compound; symmetry; case; method; result
triclinic BiNOF6; P-1; spin polarization neglected; r²SCAN+rVV10; formation enthalpy -1.58 eV/atom
chalcopyrite-type LiPN2; -; -; TASK; calculated TASK lowest direct band gap minus fundamental band gap 0.90 eV
orthorhombic Re5RuB2; Amm2; -; DFT-PBEsol; formation enthalpy -0.21 eV/atom
monoclinic Se2S; P2_1/c; temperature: 900, bands: hse06, carriers: electrons, doping: 19; perturbation theory (r²SCAN); ε_∞ (AMSET input) 5.8
monoclinic BiTeSe3; P2_1/m; (113) surface plane; r²SCAN+rVV10; γ_surf 0.15 J/m²
tetragonal Zr2Ni2InBi; I-42d; temperature: 900, bands: hse06, doping: 19; r²SCAN's bands fitted to HSE06's (with spin-orbit coupling); HSE06+SOC band gap of the bands used (negative for band overlap) 0.50 eV
rhombohedral Al2B3; R-3m; -; DFT (LDA); formation enthalpy -0.04 eV/atom
NF3; P-3; -; rev-vdW-DF2; formation enthalpy -0.53 eV/atom
tetragonal NaLiCa4Sb2O2; P4/mmm; (101) surface plane; r²SCAN+rVV10; γ_surf 1.08 J/m²
trigonal Ni2Be2Si; P3m1; -; DFT-r2SCAN; intrinsic resistivity at 300 K 9.9 μΩ cm
rhombohedral Zr2Ru3SiTe; R3m; -; DFT-r2SCAN; cell volume per atom 17.3 A^3/atom
rhombohedral Y2CF; R-3m; -; DFT-r2SCAN; "shear modulus 59 GPa; modulus of elasticity in tension 145 GPa"
tetragonal Pb2TiVO6; I4mm; -; r²SCAN+U; "crystal density 7.50 g cm⁻³; ΔE vs. competing phases 8 meV/atom"
rock salt vanadium monohydride; Fm-3m; (100) surface plane; DFT-r2SCAN; γ_surf 1.78 J/m²
trigonal HgTe5; P3_221; -; r²SCAN+rVV10; net magnetic moment μ 0.00 μB per atom
MgAgP; F-43m; carriers: electrons; HSE06 with spin-orbit coupling where it matters, over all directions; electron effective mass 0.09 m0